Calculated properties

With HSE12s, we obtain for the (100) surface of Cu2Pt2Y in #139 (7.5 Å thick film) a computed band gap of 0.00 eV.

Calculations on the (110) surface of Sn2PbS2Se in #36 (17.0 Å thick film) with rev-vdW-DF2 (remark: doubtful: the cells may differ in a second way, such as a distortion that only some of them made, so their differences needn't come from the stated change) yield a computed band gap of 1.08 eV.

Calculations on the (10-10) surface of RuBe2 in #194 (11.2 Å thick film) with hybrid DFT (HSE06) yield a computed band gap of 0.00 eV. Measurements on bulk RuBe2 (phase not stated) find a band gap of 0 eV (a metal, no gap).

Calculations on RhLiRb2Br6 in #164 with HISS yield a computed band gap of 3.69 eV.

With DSH, we obtain for Sr4ZnCdO6 in C2/m a computed band gap of 3.07 eV.

With HISS, we obtain for the (110) surface of GaAu2Y3 in #123 (7.5 Å thick film) a computed band gap of 0.00 eV.

With optB88-vdW, we obtain for ZnAuGe in #216 a computed band gap of 0.00 eV.

With PBE0-1/3, we obtain for Ga2In3P5 in #8 a computed band gap of 2.63 eV.

Calculations on the (110) surface of ZnLa2Mg in #225 (13.4 Å thick film) with DFT (r2SCAN) yield a computed band gap of 0.00 eV.

With hybrid DFT (HSE06), we obtain for NbFeBa2O6 in #225 (remark: not the ground state) a computed band gap of 2.68 eV.

Calculations on a (110) film of Zr4ScN5 (~10 Å thick ({210} of the parent cubic lattice)) with hybrid DFT (HSE06) yield a computed band gap of 0.00 eV.

With HISS, we obtain for InRh2Ta2 in #139 a computed band gap of 0.00 eV.

With hybrid DFT (HSE06), we obtain for the (11-20) surface of Ti3Cu4Al2 in P-3m1 (6.4 Å film) a computed band gap of 0.00 eV.

With hybrid DFT (HSE06), we obtain for Ga2Mo2Hf in #127 a computed band gap of 0.00 eV.

With DFT (PBEsol), we obtain for the (10-10) surface of Ti3ZnN in P63/mmc (9.8 Å film) a computed band gap of 0.00 eV.

With DFT (r2SCAN), we obtain for the (100) surface of Na4GaI5 in C2/m (13.1 Å film) a computed band gap of 3.30 eV.

With r2SCAN+D4, we obtain for the (11-20) surface of Cu2MgCaP2 in #164 (3.9 Å thick film) a computed band gap of 0.54 eV.

With hybrid DFT (HSE06), we obtain for a (110) film of SnZnRhIr (~9 Å thick, outermost Ir replaced by Co) a computed band gap of 0.00 eV.

With DFT (LDA), we obtain for Ag2RuBr6 in R-3 a computed band gap of 0.00 eV.

Calculations on the (11-20) surface of Al2C in #194 (9.3 Å thick film) with hybrid DFT (HSE06) yield a computed band gap of 0.46 eV.

With PBEsol+SOC, we obtain for a (001) film of CuNb2 (ca. 9 Å thick) a computed band gap of 0.00 eV.

Calculations on the (001) surface of Mo3Pt2N in P4132 (3.4 Å film) with HISS yield a computed band gap of 0.00 eV.

With MS0, we obtain for the (11-20) surface of Sc2PBi in R3m (5.6 Å film) a computed band gap of 0.00 eV.

With optPBE-vdW, we obtain for the (11-20) surface of Ga3B2NP4 in R3m (5.2 Å film) a computed band gap of 0.00 eV.

With hybrid DFT (HSE06), we obtain for Th2NBiO in #119 a computed band gap of 0.85 eV.

With HISS, we obtain for NbTa2Hf2C5 in #139 a computed band gap of 0.00 eV.

Calculations on a sheet of Ga6Te3SeS2 in #8 (1 layer thick) with HSE12s yield a computed band gap of 2.43 eV.

With WC, we obtain for Lu2YLaO6 in #31 a computed band gap of 4.39 eV.

With hybrid DFT (HSE06), we obtain for the (001) surface of WMo4Ge10 in Fmmm (11.7 Å film) a computed band gap of 0.00 eV.

Calculations on ScAsS4 in #82 with GW (G₀W₀@PBEsol) yield a computed band gap of 2.67 eV.

Calculations on Rb2InGaAs2O in P1 with hybrid DFT (HSE06) yield a computed band gap of 1.65 eV.

Calculations on the (101) surface of MgBaPF in #129 (7.8 Å thick film) with vdW-DF-C09 yield a computed band gap of 1.68 eV.